Simulation summary

Cs2Ni2Cl3I3 (Cm, No. 8), +1% uniaxial strain along [001], other dimensions held / GGA-PBE / maximum spin magnetic moment on a single atom: 1.366 μB / strain energy per atom: 0.289 meV atom⁻¹ / σ_uniaxial (tensile > 0): 0.357 GPa
Zr2AgC (P6_3/mmc, No. 194) / PET-OMat-S (machine-learned potential) / formation energy per atom: -0.50 eV atom⁻¹
cubic PbTiO3, started as Pmmm / GGA-PBE / formation energy per atom: -2.25 eV atom⁻¹; vs experiment: PbTiO3 (P4mm): formation enthalpy -1195 kJ/mol, or -2.4765 eV/atom (298 K)
PbS2O5 (P2_1/c, No. 14) / PBE+rVV10L / calculated VBM–CBM gap: 3.66 eV